Calculated properties

PBEsol+D3(BJ) predicts that a 2D sheet of ordered HfS1.5Se0.5 in No. 8 (2 layers thick) has a computed electronic band gap of 0.5 eV.